Computed values

r2SCAN run on As substituting for Si at the coincidence interface of Si-terminated NiSi2(111) with Si-terminated 3C-SiC(111), substituting for Si 2.5 Å from the interface plane, one solute atom per 1.13 nm², matched at 9:13 surface cells, rotated by 13.9°, SiC strained by 2.9% and 2.9% (remark: not checked against measurements; an idealized interface, with no sites tried inside the SiC) finished: segregation energy from a substitutional site in bulk NiSi2 (negative if bound) = 0.16 eV
r2SCAN run on Mn in place of Si at the Σ = 5 (210) symmetric tilt grain boundary (tilt axis [001]) in fluorite NiSi2, Γ = 1/1.30 atoms/nm² (remark: not checked against measurements) finished: segregation energy from a substitutional site in bulk NiSi2 (negative if bound) (most stable site) = -0.01 eV
r2SCAN run on Sb substituting for Si at the metastable form of the coincidence interface of Si-terminated NiSi2(111) with N-terminated TiN(111), substituting on the most open Si site, one solute atom per 0.88 nm², matched at 7:12 surface cells, rotated by 10.9°, TiN strained by -2.8% and -2.8% (remark: not checked against measurements; an idealized interface, with no sites tried inside the TiN; the clean interface may be only metastable) finished: segregation energy from a substitutional site in bulk NiSi2 (negative if bound) = -1.10 eV
r2SCAN run on B substituting for Si at the coincidence interface of Si-terminated NiSi2(111) with Ta-terminated WC-type TaN(0001), substituting for Si 2.6 Å from the interface plane, one solute atom per 0.88 nm², matched at 7:12 surface cells, rotated by 10.9°, TaN strained by -1% and -1% (remark: not checked against measurements; an idealized interface, with no sites tried inside the TaN) finished: segregation energy from a substitutional site in bulk NiSi2 (negative if bound) = 0.22 eV